With PBEsol, we obtain for BaSr3Co2Pd2N2 (Fmmm) (-0.5% biaxial strain in the (010) plane) (remark: without LO-TO splitting) a highest phonon wavenumber at q = 0 (without LO–TO splitting) of 894 cm^-1.